Calculated properties

Mn3VTe4 (space group P63/mmc) by DFT-HSE06 -> calculated least direct gap 1.61 eV
MgS2O6F2 (magnesium fluorosulfate) (space group P-3) by r2SCAN+rVV10 -> energy of formation -2.01 eV/atom
TiGeF6 (space group R3) by DFT-HSE06 -> calculated band gap 5.03 eV
La3As4 (space group Fdd2) by r2SCAN+rVV10 -> volume 27.0 Å³/atom